Calculated properties

Crystal  Symmetry  Method  Remark  Excess enthalpy over a mechanical mixture of Fm-3m Mg₂Pt₆B and Fm-3m Mg₂Pd₆B [meV/atom]
Mg₂Pd₂Pt₄B  I4/mmm  sX-LDA  doubtful: it includes the strain energy of another functional's geometry  -19.03